DFT results

According to DFT-HSE06, a Si dangling bond (backed by two Si and one O) near the interface of SiO2 on Si(001) under 1.5% biaxial compression (0.7 Å into the Si from interface 2, total charge 0, reaction: Si• + H2 → Si-H + H) (remark: one path at one site in one model; the released atom ends up bonded, not free; this method missed its lab check) has an E$_{IS}$ relative to neutral DB + H$_{2}$(g) of 0.63 eV, a transition-state energy relative to the isolated neutral dangling bond and gas-phase H$_{2}$ of 1.06 eV and an energy of the final state with respect to the neutral dangling bond plus free H$_{2}$ of 0.64 eV.